Computed values

[r²SCAN+rVV10 on r²SCAN geometries] added calcium atom in amorphous silicon oxycarbide with 9% C and no H, charge +2, mean over cells (remark: not checked against measurements; the glass is a bond-switching model): migration barrier over 10 Å from the lowest-energy site = 1.59 eV
[HSE06 on r²SCAN geometries] interstitial Sb in organosilicate glass (SiCOH) with a CH3/Si ratio of 2/3, charge 0, mean over cells (remark: not checked against measurements; the glass is a bond-switching model): migration barrier over 10 Å from the lowest-energy site = 2.10 eV
[HSE06 on r²SCAN geometries] an extra Ca atom in organosilicate glass (SiCOH) with one methyl group to each Si, charge +2, mean over cells (remark: not checked against measurements; the glass is a bond-switching model; a saddle is unconfirmed): migration barrier over 10 Å from the lowest-energy site = 1.79 eV
[r²SCAN+rVV10 on r²SCAN geometries] interstitial K impurity in hydrogenated silicon carbonitride dielectric (amorphous SiCN:H, [H] = 21 at.%), charge +1, mean over cells (remark: not checked against measurements; the glass is a bond-switching model; the guest binds to a flaw of the glass in some cells; a lower path may be missing): migration barrier over 10 Å from the lowest-energy site = 2.74 eV
[HSE06 on r²SCAN geometries] added Li atom in a-WO₃, charge +1, mean over cells (remark: not checked against measurements; a learned potential made the glass): migration barrier over 10 Å from the lowest-energy site = 0.97 eV
[DFT (r2SCAN)] added Cu atom in a-GeSe, charge +1, mean over cells (remark: not checked against measurements; a learned potential made the glass): migration barrier over 10 Å from the lowest-energy site = 0.76 eV
[DFT (r2SCAN)] interstitial Na in Si-rich a-SiN:H (13 at.% H), charge 0, mean over cells (remark: not checked against measurements; the glass is a bond-switching model; charge or spin leaves the guest in some cells; a lower path may be missing): migration barrier over 10 Å from the lowest-energy site = 2.47 eV
[PBEsol on r²SCAN geometries] interstitial Ga in borosilicate glass at 4 B : 15 Si, charge +1, mean over cells (remark: not checked against measurements; the glass is a bond-switching model; a lower path may be missing): migration barrier over 10 Å from the lowest-energy site = 0.60 eV
[PBEsol on r²SCAN geometries] Ru dissolved interstitially in a-Si:H with 10% H, charge +1, mean over cells (remark: not checked against measurements; a learned potential made the glass; a saddle is unconfirmed; a lower path may be missing; charge or spin leaves the guest in some cells): migration barrier over 10 Å from the lowest-energy site = 2.11 eV
[PBEsol on r²SCAN geometries] added Cu atom in a-TeO₂, charge 0, mean over cells (remark: not checked against measurements; a learned potential made the glass; charge or spin leaves the guest in some cells): migration barrier over 10 Å from the lowest-energy site = 1.15 eV
[DD-PBE0 on r²SCAN geometries] added copper atom in amorphous SiOₓ at x = 1.5, charge +1, mean over cells (remark: not checked against measurements; the glass is a bond-switching model): migration barrier over 10 Å from the lowest-energy site = 0.60 eV
[DFT (r2SCAN)] an extra Al atom in amorphous GeO2, charge +1, mean over cells (remark: not checked against measurements; a learned potential made the glass; a lower path may be missing): migration barrier over 10 Å from the lowest-energy site = 3.74 eV